Calculated properties

At the r²SCAN level, an In atom (bonded to 6 O; 2.77 Å from the defect) at interstitial H (charge -1; as a hydroxyl; nearest metals Zn at 2.4 Å, In at 2.8 Å, In at 2.9 Å, In at 3.0 Å and In at 3.1 Å) in a-In-Zn-O (cation ratio In:Zn = 2:1) (remark: not checked against measurements; a learned potential made the glass; metals trap two of the electrons, and in HSE06 such forms are almost never as stable as charge +1; without the cell's charged background, about 0.2 eV higher per unit of positive charge; with the core hole its sign may differ) shows an In 1s BE shift (initial state only) vs. mean In BE of the defect-free film of 0.01 eV and an In 1s BE shift (initial state only, same atom, defective minus pristine) of 0.28 eV.
At the r2SCAN+rVV10 level, the etch step (*Si)(*SiH)2Si(CH3) + HCl(g) → (*Si)(*SiH)SiCl(CH3) + *SiH2 (HCl breaking the Si-Si chain bond) on (110) surface of silicon with every outermost atom terminated by a single hydrogen atom (in-plane cell area of 1.25 nm²) (remark: not checked against measurements) shows a reactant adsorption energy (negative if bound) of -0.16 eV, an E(product) − E(separated reactants) of 1.23 eV and a product energy relative to the separated reactants at the best site found of 0.82 eV.
At the LAK on r2SCAN geometries level, an In atom (bonded to 5 O at 2.07 to 2.26 Å) in amorphous 2:1:2 indium-gallium-zinc oxide (quenched sample no. 7, free of defects) (remark: such values missed their lab check, which had only other elements; a learned potential made the glass) shows a ¹¹⁵In quadrupole coupling C_Q (eQV_zz/h) of 380 MHz.
At the RPBE//rev-vdW-DF2 level, SiH2F2* → SiH2F* + F* on Co/Si-terminated CoSi2(110) (remark: a lower path, on which other bonds change too, may exist; it probably has a faster way to split; a reactant or product has no intact minimum) shows a transition-state energy referenced to the vapor-phase reactant of 1.21 eV.
According to r2SCAN + T-matrix and Boltzmann transport, Se on O's site in monoclinic HfO2 [P21/c] (threefold O site, neutral, Se relaxed off the site, 1e20 defects/cm³, axes a < b < c) (remark: this method missed its lab check; the host's anharmonic force constants fit less well than usual) has a lattice thermal conductivity κ_lat in the [100] direction at 300 K of 10.5 W m-1 K-1, a phonon thermal conductivity in the b direction at 300 K of 11.5 W m-1 K-1 and a κ_lat normal to the ab plane at 300 K of 9.04 W m-1 K-1.
At the level of a mean-field microkinetic model on RPBE//rev-vdW-DF2 (worse than guessing on published processes), thermal ALD of W on W(110) from WCl6, then CH3CH2I, then H2 (doses: 10 Pa for 2 s then 100 Pa for 10 s then 100 Pa for 10 s, with 5 s purges) (remark: this model missed its lab check; no growth of W; that may be false, as this functional puts deposition too far uphill) shows a net GPC (W, 200 °C) of 0.00 atoms/nm².
According to r²SCAN, a substrate-free layer, 2.94 nm thick, parallel to the (110) plane of molybdenum disilicide [I4/mmm, #139] (13-atomic-layer slab, ordered F adsorption on the top side at a coverage of 5.6 × 10¹⁴ atoms/cm²) has a relaxed interlayer spacing d_1,2 (layers numbered from the top) of 2.283 Å, a relaxed interlayer spacing d_2,3 (layers numbered from the top) of 2.267 Å and a relaxed interlayer spacing d_3,4 (layers numbered from the top) of 2.264 Å.
At the r²SCAN level, Sc migration by the vacancy mechanism in NbN [P-6m2] (on Nb's site, paired with a vacancy of Nb) (remark: not checked against measurements) shows a solute–vacancy binding enthalpy at 0 K (positive when the pair is bound) of 0.60 eV.
According to HSE, interstitial arsenic (As_i) in 4H-silicon carbide [P63mc, #186] (polytype 4H, total charge Q = +5) (remark: from a small supercell, whose images affect the defect strongly) has a nearest-neighbor As–C distance of 1.90 Å, a radial force constant of the shortest As–C pair of 14.1 eV/Å², an As–C distance (2nd to 4th nearest C atoms) of 1.91 Å and an As–C stretching force constant for the 2nd to 4th nearest C atoms of 12.4 eV/Å².
According to r2SCAN+rVV10, the band of the Si-O stretch of OH bonded to Si (mixed with the motion of the slab's own bonds; the higher in wavenumber of 2 such; 2 modes per cell) at the reacting site after the step O-H* + HfCl4 → O-HfCl3* + HCl on α-cristobalite SiO2(101) surface with 4.9 single silanol groups per nm² (simulation cell of 1.6 nm²) (remark: the product may have lower forms) has a mean internuclear distance r of the bonds taking part in the stretch of 1.615 Å, a bond-parallel Cartesian force constant k∥ between the two bonded atoms of 28.7 eV/Å² and a band composition (share of the assigned motion) of 71 %.
At the PBEsol ΔSCF on r2SCAN+rVV10 geometries level, a C atom (bonded to O and 2 C; one of 2 alike) of intact adsorbed acetylacetone (enol) on F-covered AlN(0001) (3 F per 4 topmost Al) (adsorption density 1.00 nm⁻²) (remark: its lab check passed, but had no case like this; the slab has an unscreened polarization field; the slab's own field lowers the top's lines by roughly 0.55 eV against the substrate's; a bond of the surface opens; less sure, as electrons probably drifted into a level that the hole pulls down) shows a C 1s BE (vs. E_vac of the adsorbate-free surface, one-point calibration to experiment) of 293.59 eV.
At the BEEF-vdW on rev-vdW-DF2 geometries level, an ordered monolayer of the thiol C12H23F3S (R-SH → RS* + ½ H2, R = 12,12,12-trifluorododecyl) on bare Ir(111) (3.14 molecules per nm², 1 per cell) (remark: not checked against measurements) shows a surface work function prior to functionalisation of 5.72 eV.
At the transition-state theory with Eckart tunneling on ωB97M-V//ωB97X-D3(BJ) level, WBr5 + PH3 → W(PH2)Br4 + HBr (gas-phase protonolysis) (remark: this method missed its lab check on rates; strong spin-orbit coupling is left out) shows a log10 rate constant (cm3 molecule-1 s-1, 100 °C, high-P limit) of -23.7, a log10 rate constant (cm3 molecule-1 s-1, 200 °C, high-P limit) of -21.7, a log10 rate constant (cm3 molecule-1 s-1, 300 °C, high-P limit) of -20.3 and a log10 rate constant (cm3 molecule-1 s-1, 400 °C, high-P limit) of -19.4.
At the HSE level, a defect pair of interstitial fluorine and an indium monovacancy (F_i–V_In) in bixbyite indium oxide (6-fold O-coordinated In site, mean distance 2.19 Å, total magnetic moment 2 μB for q = 0 and 1 μB for q = -1) (remark: the same atoms are lower as another defect; one charge is never the lowest (negative U); from an extrapolated curve; such values missed their lab check) shows a structural relaxation energy of the q = -1 state from the atomic positions of the q = 0 state of 1.63 eV and a S (q = -1, from the q = 0 geometry) of 45.
According to r2SCAN + transition-state theory with r2SCAN vibrations, W_ad on Si/W-terminated C11b-WSi2(110) (bulk-truncated surface) (remark: this method missed its lab check on pure metals' adatoms; its lowest form is W on Si's site plus Si adatom; uses lower magnetic states in which it wasn't relaxed; this ideal face wouldn't be stable in equilibrium; may not be converged with the cell's size) has a log10 [δ_sD_s (cm³/s)] along [-110], 100 °C, stoichiometric compound of -66.3, a log10 [δ_sD_s (cm³/s)] along [-110], 300 °C, stoichiometric compound of -46.5 and a log10 [δ_sD_s (cm³/s)] along [-110], 400 °C, stoichiometric compound of -41.0.
According to HSE, H interstitial in amorphous In-Sn-O (In:Sn = 9:1) (remark: a learned potential made the glass; not checked against measurements; the RPA puts such levels lower in energy; some of its traps are shallow in r2SCAN, and may ionise in a larger cell) has a std. dev. of the charge-state transition level ε(+1/-1) over sites of 0.28 eV and a standard deviation of the (+1/-1) charge transition level over sites, after any downhill hop in each charge state of 0.28 eV.